We ran PBEsol+DMFT on In4MnMgSe8 (R3m) (remark: not the ground state) and found that its largest lasting moment of a d shell in the paramagnet is 4.510 μB and its largest instantaneous moment of a d shell is 4.551 μB.